| formula | symmetry | method | result |
|---|---|---|---|
| ScZrCr$_4$ | I-4m2 | r2SCAN + spin-orbit coupling | Cr orbital magnetic moment (spin quantization axis along c) -0.019 μ_B; chromium orbital moment m$_{orb}$ for S ∥ a -0.018 μ_B |
| Mg2CoO4 | Fd-3m | r2SCAN + spin-orbit coupling | Co orbital magnetic moment (spin quantization axis along [110]) 0.042 μ_B; Co orbital magnetic moment (spin quantization axis along c) 0.042 μ_B |
| C5H9Br4FeN2 | P21 | r2SCAN + spin-orbit coupling | orbital magnetic moment of iron with spins along [1 0 −0.59] 0.065 μ_B; orbital magnetic moment of iron with spins along [0.55 0 1] 0.061 μ_B |
| VWCr14 | Cmmm | r2SCAN + spin-orbit coupling | W orbital magnetic moment (spin quantization axis along c) -0.027 μ_B; tungsten orbital moment m$_{orb}$ for S ∥ a -0.029 μ_B |